First-principles data

HfTa2Pt2S10 (C2/m); r²SCAN+D3(BJ); minimum first-shell distance around Pt: 2.372 angstrom; distance from platinum to the furthest atom in its first coordination sphere: 2.413 angstrom
La4NiPt3Si4 (lanthanum nickel platinum silicide) (C2); DFT (r2SCAN); minimum first-shell distance around Pt: 2.451 angstrom; distance from platinum to the furthest atom in its first coordination sphere: 2.485 angstrom
ordered Ta0.5Nb0.5Pt (C2/m); DFT (r2SCAN); minimum first-shell distance around Pt: 2.776 angstrom; distance from platinum to the furthest atom in its first coordination sphere: 2.909 angstrom
Pt2InF8 (platinum indium fluoride) (C2/m); DFT (r2SCAN); minimum first-shell distance around Pt: 1.934 angstrom; distance from platinum to the furthest atom in its first coordination sphere: 2.018 angstrom